tetragonal Nb3 P1 (I-4, #82); r2SCAN; plasma frequency 1.69 eV; rms Fermi velocity 1.65 ×10⁵ m/s; resistivity times mean free path 30.6 ×10⁻¹⁶ Ω m²; lowest plasma frequency 1.63 eV; highest plasma frequency 1.79 eV; resistivity times mean free path along best axis 27.4 ×10⁻¹⁶ Ω m²
hexagonal Au1 Mg2 (P-62m, #189); r2SCAN; plasma frequency 5.70 eV; rms Fermi velocity 8.83 ×10⁵ m/s; resistivity times mean free path 14.1 ×10⁻¹⁶ Ω m²; lowest plasma frequency 5.53 eV; highest plasma frequency 6.04 eV; resistivity times mean free path along best axis 13.6 ×10⁻¹⁶ Ω m²
hexagonal Bi3 Rh6 Si1 Sr1 (P-6m2, #187); r2SCAN; plasma frequency 3.08 eV; rms Fermi velocity 4.46 ×10⁵ m/s; resistivity times mean free path 24.1 ×10⁻¹⁶ Ω m²; lowest plasma frequency 2.80 eV; highest plasma frequency 3.21 eV; resistivity times mean free path along best axis 22.2 ×10⁻¹⁶ Ω m²
tetragonal In7 Sr2 Zn1 (P-4m2, #115); r2SCAN; plasma frequency 4.42 eV; rms Fermi velocity 9.09 ×10⁵ m/s; resistivity times mean free path 24.4 ×10⁻¹⁶ Ω m²; lowest plasma frequency 2.46 eV; highest plasma frequency 5.13 eV; resistivity times mean free path along best axis 18.8 ×10⁻¹⁶ Ω m²
HfCu6Ga6 (Immm); r2SCAN; plasma frequency 5.13 eV; rms Fermi velocity 7.99 ×10⁵ m/s; resistivity times mean free path 16.0 ×10⁻¹⁶ Ω m²; lowest plasma frequency 4.94 eV; highest plasma frequency 5.33 eV; resistivity times mean free path along best axis 14.9 ×10⁻¹⁶ Ω m²
monoclinic Ba2 Ca5 Sr4 (C2/m, #12); r2SCAN; plasma frequency 1.32 eV; rms Fermi velocity 2.02 ×10⁵ m/s; resistivity times mean free path 62.5 ×10⁻¹⁶ Ω m²; lowest plasma frequency 1.03 eV; highest plasma frequency 1.65 eV; resistivity times mean free path along best axis 41.7 ×10⁻¹⁶ Ω m²
tetragonal As4 Ca2 Ni1 Pt3 (P-4m2, #115); r2SCAN; plasma frequency 3.93 eV; rms Fermi velocity 4.64 ×10⁵ m/s; resistivity times mean free path 17.0 ×10⁻¹⁶ Ω m²; lowest plasma frequency 3.28 eV; highest plasma frequency 4.22 eV; resistivity times mean free path along best axis 14.4 ×10⁻¹⁶ Ω m²
orthorhombic Ba1 Bi1 Sn1 (Immm, #71); r²SCAN+rVV10; plasma frequency 3.27 eV; rms Fermi velocity 6.19 ×10⁵ m/s; resistivity times mean free path 30.4 ×10⁻¹⁶ Ω m²; lowest plasma frequency 2.97 eV; highest plasma frequency 3.46 eV; resistivity times mean free path along best axis 27.8 ×10⁻¹⁶ Ω m²
monoclinic Sb1 Se2 Sn1 Te1 (P21/m, #11); r²SCAN+rVV10; plasma frequency 2.27 eV; rms Fermi velocity 4.25 ×10⁵ m/s; resistivity times mean free path 43.9 ×10⁻¹⁶ Ω m²; lowest plasma frequency 1.52 eV; highest plasma frequency 2.89 eV; resistivity times mean free path along best axis 28.2 ×10⁻¹⁶ Ω m²
tetragonal Ca2 Ir3 P4 Rh1 (P-4m2, #115); r2SCAN; plasma frequency 3.81 eV; rms Fermi velocity 5.25 ×10⁵ m/s; resistivity times mean free path 19.1 ×10⁻¹⁶ Ω m²; lowest plasma frequency 1.75 eV; highest plasma frequency 4.49 eV; resistivity times mean free path along best axis 13.7 ×10⁻¹⁶ Ω m²
orthorhombic Al1 Pt1 Rh2 (Cmmm, #65); r2SCAN; plasma frequency 6.78 eV; rms Fermi velocity 6.04 ×10⁵ m/s; resistivity times mean free path 6.70 ×10⁻¹⁶ Ω m²; lowest plasma frequency 5.99 eV; highest plasma frequency 7.67 eV; resistivity times mean free path along best axis 4.90 ×10⁻¹⁶ Ω m²
hexagonal Co1 Fe1 Si1 (P-62m, #189); r2SCAN; plasma frequency 2.43 eV; rms Fermi velocity 2.67 ×10⁵ m/s; resistivity times mean free path 30.6 ×10⁻¹⁶ Ω m²; lowest plasma frequency 2.41 eV; highest plasma frequency 2.44 eV; resistivity times mean free path along best axis 23.4 ×10⁻¹⁶ Ω m²